Sn3STe5 in R3, rhombohedral; rVV10; ρ 6.061 g/cc; mean distance to the closest neighbouring atom 2.924 Å; lattice parameter a 7.526 Å; c 17.20 Å; average nearest-neighbor distance around Te (CN = 3) 3.123 Å
Al8PdTi2 in P4/mmm, tetragonal; PBEsol+SOC; density of states N(E) averaged over approximately E_F ± 0.4 eV 0.500 states/eV per atom